Calculated properties

Q: What does r2SCAN on r2SCAN+rVV10 geometries give for a surface Co atom (bonded to 9 Co, and to S of the adsorbate; 0.1 Å above the adsorbate-free surface's top heavy atom; one of 2 alike) beside reacted BuSH (split into C4H9S (on Co) and H (on Co)) on clean Co(0001) surface (coverage 1.19 per nm²) (remark: other products may be lower)?
A: The ground-state Bader charge of Co is 0.09 e, the Bader charge on core-ionised Co, counting the hole's positive charge is -0.03 e, the on-site spin magnetic moment μs of Co (ground state, no core hole) is 1.78 Bohr magnetons and the Co local magnetic moment (spin part, with core hole) is 0.49 Bohr magnetons.